Crystal & Symmetry & System & Theory & Remark & Result \\
\hline
ZrSi₂ & No. 63 & Oᵢ defect & RPBE & not checked against measurements & formation energy above that of the most favorable O site, at the Si-rich extreme where the formation energy of a native defect falls to zero 0.63 eV \\
amorphous In-Ga oxide (In:Ga = 1:5) & - & O atom (neighbours Ga at 1.85 Å (which has 3 O), Ga at 1.92 Å (4 O), Ga at 2.05 Å (5 O); 2.36 Å from the defect) at an O vacancy holding one H (charge +1; as H on metal; the missing O was bonded to 3 Ga; nearest metals Ga at 1.7 Å, Ga at 2.1 Å, Ga at 2.2 Å, Ga at 3.4 Å and Ga at 3.6 Å) & r2SCAN & such values missed their lab check; a learned potential made the glass; the structure isn't a minimum in HSE06 & oxygen-17 quadrupolar coupling C_Q 6.66 MHz; electric field gradient asymmetry parameter 0.72 \\
c-C(CH₂CH)CHCHCHCH/Ir(100) & - & - & rev-vdW-DF2 & this method missed its lab check & formation energy relative to CH₄(g) and H₂(g) 4.19 eV \\
diamond (C) & - & (Cᵢ + Sn_C) complex, charge -1, Cs symmetry, local vibrational mode: the 2nd highest of 5 found about its light atoms & RPBE at r²SCAN's lattice & the defect has a further local mode, which wasn't calculated & ω_harm 1631 cm^-1 \\